Computed values

InAsSSe₃ (P1, #1) by TM (remark: doubtful) -> hole mass (harmonic mean over directions) 0.416 m_e
Sr₃CuAg₂As₃ (R32, #155), -1% biaxial strain in the (10-10) plane by r2SCAN+rVV10 -> volume 23.6 Å³/atom
DyMn2GeSi (I4mm) by HSE06 -> computed band gap 0.00 eV
Sc₃LiAl₂ (P4/mmm, #123) by r2SCAN -> formation energy -0.30 eV/atom